First-principles data

Within HSE06, O-site C paired with a Cu interstitial in monoclinic HfO2 (remark: C_O–Cu_i(+5) may not be converged; a level of C_O–Cu_i may be missing) is found to have a total magnetic moment in charge state +5 of 0 μ_B.